First-principles data

formula  symmetry  functional  result
tetragonal As1 Ba1 Ir2 P1  I4mm  r2SCAN meta-GGA  interband ε2 (0.5 eV) 3.5; interband ε2 (0.75 eV) 5.1; interband ε2 (1 eV) 9.4; interband ε2 (1.25 eV) 14; interband ε2 (1.5 eV) 12; interband ε2 (2 eV) 11
ScMg8Pt6  R-3  r2SCAN meta-GGA  interband ε2 (3 eV) 11; interband ε2 (5 eV) 4.1